Computed values

We ran DFT-r2SCAN on the O_P–P_In complex in InP (charge +3) and found that its Bader atomic charge at a single P site (distance to defect centre: 1.4 Å) is 1.24 e, its average Bader charge of 3 P atoms 3.0 Å from the defect center is -0.58 e, its average Bader charge of 3 In atoms 3.5 Å from the defect center is 0.82 e, its average Bader charge of 6 In atoms 4.3 Å from the defect center is 0.84 e and its average Bader charge of 2 In atoms 5.3 Å from the defect center is 0.83 e.
We ran DFT-r2SCAN on Si on Ga's site next to Zn on Ga's site in zinc-blende GaP (F-43m) (charge 0, atom: P with 1 Si at 2.26 Å, 2 Ga at 2.38 Å and 1 Zn at 2.39 Å, 2.3 Å from the defect) and found that its P Bader charge q (ground state) is -1.06 e and its change in P Bader charge relative to the perfect crystal is -0.26 e.
When the P_Si–P_Si complex in ZrSiO4 (I41/amd) (charge 0, atom: P with 3 O at 1.56 to 1.59 Å and 1 Si at 2.33 Å, part of the defect) is calculated with DFT-r2SCAN, the P Bader charge q (ground state) is 2.30 e.
When the P_Ge–V_Ge complex in hexagonal GeO2 (charge -1, atom: P with 4 O at 1.47 to 1.60 Å, part of the defect) is calculated with DFT-r2SCAN, the P Bader charge q (ground state) is 3.75 e.
We ran DFT-r2SCAN on one P atom captured by the O monovacancy in RuO2 (P42/mnm) (P next to 3 O, host Ru displaced off the lattice sites) (remark: run without spin, though r2SCAN would give the crystal moments) and found that its Bader charge on P is 2.80 e and its volume of the P atom's Bader basin is 5.6 Å3.
When a P atom (bonded to 3 H, and to Al of the surface) of intact adsorbed PH3 on bare a-Al2O3 (coverage 0.90 per nm²) is calculated with r2SCAN on r2SCAN+rVV10 geometries (remark: one small patch, and a learned potential made the glass), the ground-state QTAIM charge of P is 1.37 e, the q_Bader(P) with the core hole (hole charge included) is 0.22 e and the change in adsorbate Bader electron population from the ground state to the core-hole state (overestimates electron transfer) is 0.18.
When one P atom captured by the V monovacancy in VSi2 (P6222) (P next to 8 Si and 4 V, one Si atom moved from its own site to a site of V) is calculated with DFT-r2SCAN, the Bader charge on P is -1.24 e and the volume of the P atom's Bader basin is 15.2 Å3.